DFT results

- Zr2SnSiO8 (space group I-4m2, #119): MACE-MPA-0 (machine-learned potential) average volume per atom 13 A^3/atom
- Be4IBr6Cl (space group Pm, #6), SL with (m, n) = (2, 2): PET-OMat-S+D3(BJ) (machine-learned potential) heat of formation -1.2 eV per atom
- SnTe2, 2D slab, 180°-twisted bilayer, Te-on-Te stacking: PBE+D3(BJ) work function Φ 5.0 eV
- Pt4GeSi3 (space group Pm, #6): GGA-PBEsol average nearest-neighbor distance around Pt (CN = 10) 2.681 angstrom
- Co2AuZn (space group C2/m): LDA average nearest-neighbor distance around Au (CN = 12) 2.622 angstrom
- Zn2GeS4 (space group I-42m): LDA unit-cell edge length a 5.292 angstrom, cell length c 9.891 angstrom, density ρ 3.976 g/cm3, average nearest-neighbor distance 2.240 angstrom, average nearest-neighbor distance around S (CN = 3) 2.269 angstrom
- Pd2SiGe (space group Pmc2_1, #26), SL with (m, n) = (1, 1): GGA-PBE average nearest-neighbor distance around Si (CN = 8) 2.646 angstrom
- Ge4SSeTe2 (space group Pm): rev-vdW-DF2 heat of formation -0.2 eV per atom